Computed values

We ran DFT (LDA) on a (001)-oriented surface of BaCO3 [Pnma, #62] (17.7 Å thin film) and found that its surface formation energy is 0.65 J m-2. We ran SevenNet-0 (machine-learned potential) on a (10-10)-oriented surface of Nb2AlC MAX phase [P63/mmc, #194] (10.8 Å thin film) and found that its surface formation energy is 2.65 J m-2.